[DFT-r2SCAN] (331)-oriented VIrGe surface [F-43m] (remark: may be polar): E_surf = 2.3 J/m^2
[DFT-r2SCAN] (11-20)-oriented BaSrV2O6 surface [P63/mmc]: E_surf = 0.8 J/m^2
[DFT-PBEsol] (150)-oriented HfTi2Nb3 surface [Cmmm]: E_surf = 2.1 J/m^2
[DFT-r2SCAN] AlSiCN [Pmn21], (100) surface: E_surf = 2.6 J/m^2
[r2SCAN+rVV10] ZnGaAl2 [P4/mmm], (221) surface: E_surf = 0.9 J/m^2
[DFT-r2SCAN] (001)-oriented Ga11O15N surface [P1]: E_surf = 1.3 J/m^2
[DFT-r2SCAN] (100)-oriented MnTe surface [Pm-3m] (remark: perhaps lowered by a distortion): E_surf = 0.0 J/m^2
[r2SCAN+rVV10] (10-10)-oriented YIn7N8 surface [P3m1]: E_surf = 1.6 J/m^2
[DFT-PBEsol] (01-18)-oriented Hf3CN surface [R3m]: E_surf = 2.1 J/m^2
[DFT-r2SCAN] (551)-oriented TiSn6O8 surface [F-43m] (remark: may be polar): E_surf = 0.4 J/m^2
[r2SCAN+rVV10] Ba4PtSb2 [I-42d], (312) surface: E_surf = 0.6 J/m^2
[DFT-r2SCAN] (110)-oriented Mg9Ag6Sb8 surface [F-43m]: E_surf = 0.5 J/m^2
[DFT-r2SCAN] (331)-oriented TiRuIrAl surface [F-43m] (remark: may be polar): E_surf = 3.1 J/m^2
[DFT-r2SCAN] Cd2PCl [I-42d], (100) surface: E_surf = 0.4 J/m^2
[DFT-r2SCAN] HfO2 [Pca21], (111) surface (remark: may be polar): E_surf = 1.6 J/m^2
[DFT-r2SCAN] (001)-oriented Cs4Hg3ZnIn4Te12 surface [C2/c]: E_surf = 0.1 J/m^2